Simulation summary

formula	space group	system	functional	remark	result	experiment
Sn2S3Se	P-1	-	PBE+D3(BJ)	-	lattice constant a 3.714 Å; unit-cell edge length b 6.421 Å; unit-cell parameter c 12.30 Å	-
pyrite-type MgTe2	-	I substitutional on Te (I_{Te}), 1 of 16 replaced	r2SCAN	-	total spin magnetic moment of the cell 1 Bohr magnetons; highest spin magnetic moment among all atomic sites 0.390 Bohr magnetons	-
Al4CoNi3	P4/mmm	Mn substitutional on Co (Mn_{Co}), 1 of 4 replaced	PBEsol	-	D(E) averaged from about 0.4 eV below to about 0.4 eV above E_F 0.504 states/eV per atom	-
Mg17La2	P63/mmc	Cd substituting for Mg (12-fold site), 1 in 34	PBE	-	D(E) averaged from about 0.4 eV below to about 0.4 eV above E_F 0.461 states/eV per atom	-
Ag3As	P63/mmc	(0001) surface, 9.6 Å film	r2SCAN	-	vacuum work function 4.56 eV	-
ε-FeSi	P213	As substitutional on Si (As_{Si}), 1 of 16 replaced	r2SCAN	doubtful: the moment doesn't fit the electron count, so bands are partly filled on this k-mesh	total spin magnetic moment of the cell 15.96 Bohr magnetons; highest spin magnetic moment among all atomic sites 1.751 Bohr magnetons	-
AlAs3Ga2	P3m1	-	HSE06@PBE	-	calculated max. energy gap near E_F 1.268 eV; calculated electronic gap between occupied and empty levels 1.268 eV	-
AgAsIP	Pmm2	Si substitutional on As (Si_{As}), 1 of 8 replaced	PET-OMAD-S (machine-learned potential)	-	substitution energy E_sub 0.38 eV	-
Ga2O3	-	(100) slab, ~12 Å thick, outermost Ga replaced by In	PBEsol	-	electron affinity χ 4.64 eV	-
Fe2Ni	P-3m1	(0001) slab, t_film = 12.1 Å	LDA	-	vacuum work function 3.86 eV	-
Al	Fm-3m	-	r2SCAN	-	bulk modulus 92 GPa	bulk modulus = 75 GPa (adiabatic)
GeP3	R-3m	(10-11) slab, t_film = 10.3 Å	PBEsol	-	vacuum work function 4.49 eV	-
MgCuAg	Imma	-	EAM (force field)	-	bulk modulus 82 GPa	-
Hg2Zn2Se2TeS	R3m	-	Stillinger-Weber (force field)	-	V/N 25.9 Å^3/atom	-
Ge2NiPd	Pmc21	(0 1 0) slab, t_film = 6.0 Å	BLYP	-	vacuum work function 4.00 eV	-
GaP6Sb	R3m	Zn substitutional on Ga (Zn_{Ga}), biaxially strained by +2% in the ordered crystal's own (0001) plane, 1 out of 4	PBEsol	-	substitution energy E_sub 0.20 eV	-
CSi3	R3m	-	PBE	-	D(E) averaged from about 0.2 eV below to about 0.2 eV above E_F 0.186 states/eV per atom; mean carrier speed at the Fermi energy 6.433 10⁵ m/s	-
AsIn3PSb	Cm	-	PBEsol	-	G_H 25.71 GPa; modulus of elasticity (Hill average) 66.49 GPa; ν_H 0.293; empirically predicted hardness H_V 3.882 GPa; speed of sound (longitudinal, polycrystalline) 4.027 km/s; polycrystalline transverse sound velocity 2.178 km/s	-
L10 NiPt	P4/mmm	Pd substituting for Pt, 1 in 16	r2SCAN	doubtful: it includes the strain energy of another functional's geometry	substitution energy E_sub 0.30 eV	-
GaInSSe	R3m	two-dimensional (2D) nanosheet, 1 ML	PET-MAD-S 1.6+D3(BJ) (machine-learned potential)	-	E_form -0.63 eV/atom	-
Li3As	Pm-3m	(111) surface, 11.4 Å film	MACE-MPA-0 (machine-learned potential)	-	surface formation energy 0.43 J/m²	-
alpha-Al2O3	-	(0001) slab, t_film = 10.8 Å	rigid-ion Morse (force field)	-	surface formation energy 2.74 J/m²	Al2O3 (R-3c): mean surface energy = 1 J/m² (from equilibrium with liquid nickel, sessile drop)
SnGeS4	I41/a	sheet, 3 layers	r2SCAN	-	calculated E_g^dir 1.838 eV	-
GeC	P63/mmc	sheet, 5 layers	LDA	-	electron affinity χ 4.42 eV	-